Task: estimate the r²SCAN with HSE06 band edges result for a fluorine interstitial defect in ordered Hf0.5Zr0.5O2 (P-1, No. 2) (alloy with an ordered atomic arrangement) (remark: a lower state may be missing; the guest may have taken a host atom's site).
Answer: highest stable charge 3 e